| compound | system | functional | remark | Arrhenius Ea for molecular desorption at 250 °C [eV] | 150 °C rate constant for desorption as the intact molecule, as log10(k/s⁻¹) | 250 °C rate constant for desorption as the intact molecule, as log10(k/s⁻¹) |
|---|---|---|---|---|---|---|
| NH2/NH3-terminated AlN(0001), with NH2 on 3/4 and NH3 on 1/4 of the topmost Al atoms | bis(acetylacetonato)dicarbonylruthenium adsorbed, 1.00 nm² supercell | transition-state theory on ωB97M-V//r²SCAN+rVV10 | not checked against measurements; crowded by its periodic images; the polar slab has an unscreened field | 0.72 | 10.6 | 12.3 |